SiC in P6₃mc, no. 186, O_i at the 90° C-core Shockley partial in the basal plane, 4H polytype, Burgers vector 1/3⟨1-100⟩, line along ⟨11-20⟩, glide plane (0001), core structure: glide set, with the single-period reconstruction, one defect per 12.3 Å of line / DFT-r2SCAN / distance between O and its closest neighboring atom at the core, charge +1: 1.74 Å / Löwdin atomic charge of O at the dislocation core (defect charge state +1): -0.72 e / core-centre distance of the minimum-energy site, charge +1: 1.4 Å / percentage excess in Voronoi volume, in the pristine core, at its preferred site in charge state +1: -1.8 %
BAs in F4̄3m, no. 216, oxygen on the arsenic sublattice at the B-core 30° Shockley partial dislocation, Burgers vector 1/6⟨112⟩, line along ⟨110⟩, glide plane (111), core structure: glide set, with its core atoms paired along the line, one defect per 13.5 Å of line / DFT-r2SCAN / distance between O and its closest neighboring atom at the core, charge 0: 1.42 Å / Löwdin atomic charge of O at the dislocation core (defect charge state 0): -0.42 e / Hirshfeld-projected atomic moment of oxygen at the dislocation core for defect charge 0: 0.03 μ_B / core-centre distance of the minimum-energy site, charge 0: 1.9 Å / percentage excess in Voronoi volume, in the pristine core, at its preferred site in charge state 0: 12.3 %